At the detailed balance with unit sticking on rev-vdW-DF2 level, Ti(CH3)Cl3 adsorbed on Al-terminated Al3Ti(110) (remark: this method missed its lab check on binding energies) shows a log10 of the desorption rate constant in s⁻¹ (200 °C) of -4.4, a log10 of the desorption rate constant in s⁻¹ (300 °C) of -0.4 and a log10 of the desorption rate constant in s⁻¹ (400 °C) of 2.3.
According to detailed balance with unit sticking on optB88-vdW//rev-vdW-DF2, surface-bound AlHI2 on aluminum-terminated Ni2Al3(10-11) (remark: the same calculation in rev-vdW-DF2 missed its lab check on binding energies) has a log10 of the desorption rate constant in s⁻¹ (200 °C) of -11.7, a log10 of the desorption rate constant in s⁻¹ (300 °C) of -6.7 and a log10 of the desorption rate constant in s⁻¹ (400 °C) of -3.3.
At the detailed balance with unit sticking on RPBE//rev-vdW-DF2 level, AlH3 adsorbed on the ZrAl3(110) surface, D0₂₃ structure, Al-terminated (remark: the same calculation in rev-vdW-DF2 missed its lab check on binding energies) shows a log10 of the desorption rate constant in s⁻¹ (200 °C) of -2.1, a log10 of the desorption rate constant in s⁻¹ (300 °C) of 1.1 and a log10 of the desorption rate constant in s⁻¹ (400 °C) of 3.3.
According to detailed balance with unit sticking on r²SCAN+rVV10//rev-vdW-DF2, Ir(MeCp)(chd) adsorbed on Ir(100) (chd: 1,3-cyclohexadiene) (remark: the same calculation in rev-vdW-DF2 missed its lab check on binding energies; an adsorbate's ring lies on the surface, and has nearly left its metal) has a log10 of the desorption rate constant in s⁻¹ (200 °C) of -35.6, a log10 of the desorption rate constant in s⁻¹ (300 °C) of -26.0 and a log10 of the desorption rate constant in s⁻¹ (400 °C) of -19.2.
At the detailed balance with unit sticking on r²SCAN+rVV10//rev-vdW-DF2 level, Si-terminated hexagonal MoSi2(10-11) with adsorbed Mo(C6H6)2 (remark: the same calculation in rev-vdW-DF2 missed its lab check on binding energies) shows a log10 of the desorption rate constant in s⁻¹ (200 °C) of 2.8.
At the detailed balance with unit sticking on optB88-vdW//rev-vdW-DF2 level, the SiH3Br adsorbate on a Sc/Si-terminated ScSi(010) slab (bulk axes c < a < b) (remark: the same calculation in rev-vdW-DF2 missed its lab check on binding energies; some starts fell apart, so it may be short-lived) shows a log10 of the desorption rate constant in s⁻¹ (200 °C) of -2.4, a log10 of the desorption rate constant in s⁻¹ (300 °C) of 0.8 and a log10 of the desorption rate constant in s⁻¹ (400 °C) of 3.1.
According to detailed balance with unit sticking on r²SCAN+rVV10//rev-vdW-DF2, cyclo[C(CH3)CH2CH2CH2CH](ads) on HfSi(210) (Si-terminated, axis convention b < c < a) (remark: the same calculation in rev-vdW-DF2 missed its lab check on binding energies) has a log10 of the desorption rate constant in s⁻¹ (200 °C) of 7.0, a log10 of the desorption rate constant in s⁻¹ (300 °C) of 8.7 and a log10 of the desorption rate constant in s⁻¹ (400 °C) of 9.9.
According to detailed balance with unit sticking on r²SCAN+rVV10//rev-vdW-DF2, Al(Me-amd)(CH3)2 adsorbed on Co(0001) (Me-amd: N,N'-dimethylacetamidinate) (remark: the same calculation in rev-vdW-DF2 missed its lab check on binding energies) has a log10 of the desorption rate constant in s⁻¹ (200 °C) of 1.0.